Simulation summary

Q: What does PBEsol give for Cu2GeLa6Se14Si (P3) (-2.4% uniaxial deformation along [1-100])?
A: The volume per atom is 24.4 A^3/atom.

Task: estimate the HSE06 result for GeSi (P-6m2) (strained +1.2% in shear between [0001] and [11-20]).
Answer: lowest ω_opt(Γ) (< 0 if imaginary) 67.17 cm^-1

Q: What does PET-MAD-S 1.6+D3(BJ) (machine-learned potential) give for TaP (I41md)?
A: The lowest ω_opt(Γ) (< 0 if imaginary) is 132.1 cm^-1.

Q: What does PBEsol give for NaAuCdSiS2Se2 (P1)?
A: The low-frequency dielectric constant is 10.4.

Q: What does r2SCAN give for the titanium tantalum carbide TiTaC (R3m)?
A: The DOS near E_F (about ±0.2 eV) is 0.644 states/eV per atom, the average Fermi velocity is 3.798 10⁵ m/s, the intraband plasma frequency ω_p (isotropic average) is 4.649 eV, the basal-plane Drude plasma energy ħω_p is 4.325 eV, the intraband plasma frequency ω_p (E ∥ c) is 5.236 eV and the directionally averaged resistivity–mean free path product is 10.01 10⁻¹⁶ Ω m².

As measured, GeSSe (β) has a density of 3.6 g/cm³ (phase obtained by shock compression).
Q: What does r2SCAN+D3(BJ) give for GeSSe (P21/c)?
A: The calculated density is 3.884 g cm⁻³, the average nearest-neighbor distance is 2.275 angstrom, the a is 6.705 angstrom, the lattice parameter b is 7.786 angstrom, the unit-cell edge length c is 6.344 angstrom and the angle between the a and c axes of the conventional cell is 108.5 degrees.

Q: What does optB86b-vdW give for hydrogen bromide phase III (Cmc21)?
A: The lowest ω_opt(Γ) (< 0 if imaginary) is 46.40 cm^-1.

Q: What does r2SCAN give for Cs3RbCu2As2 (Pm)?
A: The CBM effective mass is 0.43 mₑ.

Q: What does PBEsol give for HgS2Se2Zn3 (C2)?
A: The ΔE_f is -0.60 eV/atom.

Q: What does HSE06 give for the titanium silicide Ti3Si (Cmcm)?
A: The ΔE_f is -0.49 eV/atom.

Task: estimate the r2SCAN result for CsGaAsH (P3m1) (on the lattice of CsGaPH).
Answer: lowest ω_opt(Γ) (< 0 if imaginary) 68.81 cm^-1, average ε_∞ 6.783 and direction-averaged n(0) 2.604

Task: estimate the PBEsol result for intermetallic Y2Ni2Ga (Immm).
Answer: ΔE_f -0.59 eV/atom